Calculated properties

formula; functional; remark; adsorption energy relative to the free atom (negative = bound) [eV]
a single Ru adatom on Cu(100) with Pb in a quarter of its top layer; RPBE; "the same calculation in r2SCAN+rVV10 missed its lab check on metal adatoms; the adatom is metastable, as it's lower once it enters or rearranges the surface; the added element's arrangement is assumed"; -3.009
molybdenum adatom on zinc (0001); RPBE; "the same calculation in r2SCAN+rVV10 missed its lab check on metal adatoms; functionals disagree on its spin"; -2.132
one Ru adatom on Si(111):Cl (one Cl on each surface Si); rev-vdW-DF2; "the same calculation in r2SCAN+rVV10 missed its lab check on metal adatoms; the adatom is metastable, as it's lower once it enters or rearranges the surface; it lies within the top layers, so is no ordinary adatom"; -4.832
indium adatom on ruthenium (0001); PBEsol; the same calculation in r2SCAN+rVV10 missed its lab check on metal adatoms; -3.517
isolated Rh adatom on O-covered W(110) (0.5 ML O in threefold hollows, 2×1 structure); rev-vdW-DF2; "the same calculation in r2SCAN+rVV10 missed its lab check on metal adatoms; the adatom is metastable, as it's lower once it enters or rearranges the surface"; -5.441
single Ru adatom on Co(0001) with Mg in a quarter of its top layer; RPBE; "the same calculation in r2SCAN+rVV10 missed its lab check on metal adatoms; the added element's arrangement is assumed"; -4.791
single Cu adatom on 1 ML pseudomorphic Ru/Mo(110); r2SCAN+rVV10; "this method missed its lab check on metal adatoms; the added element's arrangement is assumed"; -3.654
copper adatom on rhodium (110); PBEsol; the same calculation in r2SCAN+rVV10 missed its lab check on metal adatoms; -4.124
single Ag atom adsorbed on monolayer MoS2; PBEsol; the same calculation in r2SCAN+rVV10 missed its lab check on metal adatoms; -0.823
a single Mo adatom on one layer of pseudomorphic Ti on Ta(110); r2SCAN+rVV10; "this method missed its lab check on metal adatoms; the program warned about an electronic state; the added element's arrangement is assumed"; -3.933
bismuth adatom on iridium (111); PBEsol; the same calculation in r2SCAN+rVV10 missed its lab check on metal adatoms; -4.617
a single Mo adatom on Pd(111); RPBE; "the same calculation in r2SCAN+rVV10 missed its lab check on metal adatoms; functionals disagree on its spin; the slab's magnetism may be an artefact"; -3.292